Calculated properties

Within PBE, BaPbSr2Hf4O12 in I4/mmm ((001) in-plane biaxial strain of +0.5%) (remark: doubtful) is found to have a reciprocal of the direction-averaged inverse hole effective mass of 1.437 m_0. Within PBE, PbPtCl6 in R-3m (remark: doubtful) is found to have a reciprocal of the direction-averaged inverse hole effective mass of 4.667 m_0. Within LDA, MgSn5O6 in P4mm is found to have a reciprocal of the direction-averaged inverse hole effective mass of 1.137 m_0. Ba2ZrTiO6 in Fm-3m (-1.5% uniaxial strain along [110]) was studied in LDA (remark: doubtful), where its reciprocal of the direction-averaged inverse hole effective mass equals 1.161 m_0. HfZr2SiO8 in C2/m (-3% uniaxial strain along [100], other dimensions held) was studied in MS2, where its reciprocal of the direction-averaged inverse hole effective mass equals 2.776 m_0, its elastic strain energy equals 9.108 meV per atom and its σ_uniaxial (tensile > 0) equals -8.398 GPa. Within r2SCAN, ordered GaP0.5As0.5 in Pmn21 ((001) in-plane biaxial strain of +2%, no out-of-plane cell relaxation) is found to have a reciprocal of the direction-averaged inverse hole effective mass of 0.174 m_0, an elastic strain energy of 9.402 meV per atom and an average in-plane stress (tensile positive) of 3.360 GPa. Ga6AlP3As4 in R3m (+3% uniaxial strain along [11-20], other dimensions held) was studied in AM05, where its reciprocal of the direction-averaged inverse hole effective mass equals 0.152 m_0. Within PBE, MgZn5O6 in P3m1 ((0001) in-plane biaxial strain of +2%) is found to have a reciprocal of the direction-averaged inverse hole effective mass of 0.665 m_0. InAl2Sb2As in P3m1 (under 6 GPa pressure) was studied in r2SCAN+D3(BJ), where its reciprocal of the direction-averaged inverse hole effective mass equals 0.192 m_0. Y3Al2GaO9 in P-3m1 was studied in PBE, where its reciprocal of the direction-averaged inverse hole effective mass equals 0.762 m_0. SnSi5C6 in P3m1 ((0001) in-plane biaxial strain of -2.4%, no out-of-plane cell relaxation) was studied in PBE+D3, where its reciprocal of the direction-averaged inverse hole effective mass equals 0.614 m_0, its elastic strain energy equals 22.63 meV per atom and its average in-plane stress (tensile positive) equals -14.16 GPa. Ge3HfTi2O9 in P4mm was studied in rVV10, where its reciprocal of the direction-averaged inverse hole effective mass equals 0.738 m_0. Within LDA, ordered WS1.75Se0.25 in P3m1 ((0001) in-plane biaxial strain of +1%) is found to have a reciprocal of the direction-averaged inverse hole effective mass of 0.756 m_0. Within PBE, RbSrLaMoO6 in F-43m (remark: doubtful) is found to have a reciprocal of the direction-averaged inverse hole effective mass of 2.072 m_0. Within WC, LuAP in R-3 (remark: doubtful) is found to have a reciprocal of the direction-averaged inverse hole effective mass of 1.753 m_0. BiSb3Se4Te2 in Pm (+1.5% biaxial strain in the (001) plane) was studied in PBE+D3 (remark: doubtful: the gap is so narrow that the bands may be inverted), where its reciprocal of the direction-averaged inverse hole effective mass equals 0.133 m_0. A nanosheet of ordered W0.5Mo0.5O3 (uniaxial strain ε_xx = +1.5%, x ∥ shortest lattice vector) was studied in PBEsol+U, where its reciprocal of the direction-averaged inverse hole effective mass equals 1.191 m_0. Ba3ZrTi2O9 in P4mm was studied in PBEsol (remark: doubtful), where its reciprocal of the direction-averaged inverse hole effective mass equals 1.206 m_0. Within PBE, ordered Sc0.5Al0.5N in P4/mmm ((100) in-plane biaxial strain of +3%, no out-of-plane cell relaxation) is found to have a reciprocal of the direction-averaged inverse hole effective mass of 0.281 m_0, an elastic strain energy of 28.57 meV per atom and an average in-plane stress (tensile positive) of 14.29 GPa. Within LAK, NaLaZr2O6 in Pmma (remark: doubtful) is found to have a reciprocal of the direction-averaged inverse hole effective mass of 1.232 m_0. Sr2BiNbO6 in Pmm2 (under 8 GPa pressure) was studied in PBEsol, where its reciprocal of the direction-averaged inverse hole effective mass equals 0.432 m_0. Within AM05, LiInSeTe in I212121 ((001) in-plane biaxial strain of -0.75%) is found to have a reciprocal of the direction-averaged inverse hole effective mass of 0.399 m_0, an elastic strain energy of 0.345 meV per atom and an average in-plane stress (tensile positive) of -0.240 GPa. Y2ScInN4 in R3m was studied in LDA (VWN), where its reciprocal of the direction-averaged inverse hole effective mass equals 0.424 m_0. WTeO6 in P4mm was studied in LDA (remark: doubtful), where its reciprocal of the direction-averaged inverse hole effective mass equals 1.394 m_0.